First-principles data

Formula; Space group; Case; Method; Remark; Energy of substitution [eV]
Pt₇Cu; No. 225; magnesium-for-platinum substitution (Mg_Pt) (next to 2 Cu and 10 Pt), 1 out of 28; optB88-vdW; doubtful: it includes the strain energy of another functional's geometry; -1.72
Ga₂Al₂As₃Sb; No. 8; germanium-for-antimony substitution (Ge_Sb) (site 2 of 2), 1 out of 6; OFR2; doubtful: it includes the strain energy of another functional's geometry; 0.30
Al2PAs; C222; Te substituting for As (site 1 of 2), 1 in 12; DFT (PBEsol); doubtful; 0.88
Cu₂ZnSiSe₄; No. 31; gallium-for-zinc substitution (Ga_Zn), 1 out of 4; r²SCAN+D3(BJ)-ATM; -; 1.43
CaPdSi; No. 14; indium-for-palladium substitution (In_Pd), 1 out of 8; BEEF-vdW; doubtful: it includes the strain energy of another functional's geometry; 1.63
Sn₄Ge₃Si₃; No. 8; lead-for-germanium substitution (Pb_Ge) (site 1 of 3), 1 out of 9; r2SCAN meta-GGA; doubtful: it includes the strain energy of another functional's geometry; 0.20
K₅CuSb₂; No. 166; silver-for-copper substitution (Ag_Cu), 1 out of 4; DFT (PBEsol); -; -0.33
Y₂IrGa₃; No. 194; silicon-for-gallium substitution (Si_Ga), 1 out of 18; PET-MAD-S 1.6 (machine-learned potential); -; 0.06
low-temperature orthorhombic La₂CuO₄; -; nitrogen-for-oxygen substitution (N_O) (6-fold site), 1 out of 16; DFT (PBEsol); -; 3.89
Pd₅Cu₅B₂; No. 216; carbon-for-boron substitution (C_B), 1 out of 4; HSE06 hybrid DFT; doubtful: it includes the strain energy of another functional's geometry; 2.40
MgMnHfSe₄; No. 74; bismuth-for-manganese substitution (Bi_Mn), 1 out of 4; DFT (PBEsol); -; 0.30
CsRbZn2P2; P-3m1; K substituting for Cs, 1 in 4; r2SCAN meta-GGA; -; 0.06
ZrOsAs; No. 157; aluminum-for-arsenic substitution (Al_As) (next to 6 Os and 3 Zr), 1 out of 9; rSCAN; doubtful: it includes the strain energy of another functional's geometry; -0.92
La₅Ni₂Sb; No. 69; tin-for-antimony substitution (Sn_Sb), 1 out of 4; PET-OMat-S (machine-learned potential); -; 0.63
Hf₃Zn₃N; No. 227; gallium-for-zinc substitution (Ga_Zn) (12-fold site), 1 out of 12; MACE-MPA-0 (machine-learned potential); -; -0.38
rock-salt YN; Fm-3m; Se substituting for N, 1 in 27; DFT (PBEsol); -; 1.16
Ca₅Cu₂Cd; No. 69; lanthanum-for-calcium substitution (La_Ca) (9-fold site), 1 out of 20; TM; doubtful: it includes the strain energy of another functional's geometry; 0.11
MgV4S8; F-43m; P substituting for S (4-fold site), 1 in 32; optPBE-vdW; doubtful: it includes the strain energy of another functional's geometry; 2.16
HfPtSi; No. 62; germanium-for-silicon substitution (Ge_Si), 1 out of 8; r²SCAN+SOC; -; 0.60
WB; No. 15; bromine-for-boron substitution (Br_B), 1 out of 14; SevenNet-l3i5 (machine-learned potential); -; 5.59
Li2CeN2; P-3m1; O substituting for N, 1 in 12; r2SCAN meta-GGA; -; -3.32
In₂SnS; No. 122; germanium-for-tin substitution (Ge_Sn), 1 out of 8; r2SCAN meta-GGA; -; -0.06
TiNi₃Ge₂; No. 194; tin-for-germanium substitution (Sn_Ge), 1 out of 12; r2SCAN meta-GGA; -; 0.74
Sc4Al3N7; C2/m; Zn substituting for Al (site 1 of 2), 1 in 9; DFT (PBEsol); -; 3.74
MgIrNiGa; F-43m; Pd substituting for Ni, 1 in 8; MACE-MPA-0 (machine-learned potential); -; -0.68
Bi2O2Te; I4/mmm; Rh substituting for Bi, 1 in 10; r2SCAN meta-GGA; -; 1.72
tialite (Al₂TiO₅); -; selenium-for-oxygen substitution (Se_O) (next to 2 Al and 1 Ti), 1 out of 30; HSE06 hybrid DFT; -; 5.74
SrMg₆Ga₂; No. 123; cadmium-for-magnesium substitution (Cd_Mg) (site 1 of 3), 1 out of 24; HSE06 hybrid DFT; doubtful: it includes the strain energy of another functional's geometry; -0.34
TiS; P63/mmc; Ag substituting for Ti, 1 in 18; r2SCAN meta-GGA; -; 3.16
TiTaRu₆; No. 123; nickel-for-ruthenium substitution (Ni_Ru) (next to 8 Ru and 4 Ti), 1 out of 24; r2SCAN meta-GGA; -; 0.08
VPd₃; No. 221; magnesium-for-palladium substitution (Mg_Pd), 1 out of 24; MACE-MPA-0 (machine-learned potential); -; -0.05
Mn2CoAl; F-43m; Cd substituting for Mn (next to 4 Co and 4 Mn), 1 in 16; PET-OMat-S+D3(BJ) (machine-learned potential); -; 2.38